Computed values

1. cassiterite (SnO<sub>2</sub>), (F<sub>O</sub>–N<sub>O</sub>) defect complex, charge 0, atom: Sn with 1 N at 2.00 Å, 4 O at 2.03 to 2.08 Å and 1 F at 2.27 Å, 2.0 Å from the defect: DFT (r2SCAN) Bader charge of Sn (ground state) 2.48 e, change in the Bader charge of Sn (from the perfect crystal) -0.10 e